Crystal & Space group & System & Method & Formation energy E$_f$ [eV] \\
\hline
monoclinic ordered Ga$_{0.2}$Al$_{0.8}$P$_{0.2}$Sb$_{0.8}$ & Cm, No. 8 & neutral Al vacancy (VAl) (next to 4 Sb), 30-atom cell, from the pure elements & PBEsol & 2.38 \\